DFT results

When the band of the O-H stretch of weakly hydrogen-bonded OH bonded to Si (mixed with the O-H stretch of OH bonded to Si; one mode per cell) at the reacting site after the step B-O-H* + HfCl4 → B-O-HfCl3* + HCl (earlier: BCl3 binds at O-H and loses Cl as HCl, then H2O replaces the grafted group's Cl with OH, releasing HCl (twice)) on (101) surface of α-cristobalite SiO2 with 4.9 Q³ silanols/nm² (simulation cell of 1.6 nm²) is calculated with r2SCAN+rVV10 (remark: the product may have lower forms), the average length of the bonds undergoing the stretching vibration is 0.964 Å, the longitudinal interatomic force constant (Cartesian IFC) of the bond is 48.9 eV/Å², the weight of the assigned motion in the band is 48 % and the hydrogen-bonding distance r(H···O) is 2.48 Å.